1. ordered Mg0.5Zn0.5O (R3m), (10-10) biaxial strain, ε = +1.2%: MS-B86bl atomic volume 12.4 Å3/atom